DFT results

We ran transition-state theory on r2SCAN+rVV10 (no better than guessing on published processes) on the initial uptake of tetrakis(dimethylamido)hafnium after the inhibitor bis(dimethylamino)dimethylsilane (100 Pa; a full layer wherever it stays) on model Cu native oxide (Cu2O(100), [μ-OH] = 5.6 nm⁻²) vs. a-HfO2 ([OH] = 6.7 nm⁻²) (precursor at 10 Pa) (remark: this method missed its lab check on sticking probabilities; first steps on ideal surfaces, not a film's selectivity; one patch of a glass that a learned potential made; the limits are for a further step that takes 1 s or no time; this approach missed its lab check on selectivity; uptake on HfO2 is rough; uptake on oxidised Cu may be too high) and found that its lower bound of log10 of the oxidized-Cu-to-HfO2 uptake-rate ratio at 150 °C is 6.7, its lower bound of log10 of the oxidized-Cu-to-HfO2 uptake-rate ratio at 250 °C is 5.8, its lower bound of log10 of the oxidized-Cu-to-HfO2 uptake-rate ratio at 350 °C is 5.2, its upper end of the estimated range of log10 of the oxidized Cu to HfO2 uptake rate ratio at 150 °C is 11.9, its upper end of the estimated range of log10 of the oxidized Cu to HfO2 uptake rate ratio at 250 °C is 10.1 and its upper end of the estimated range of log10 of the oxidized Cu to HfO2 uptake rate ratio at 350 °C is 8.8.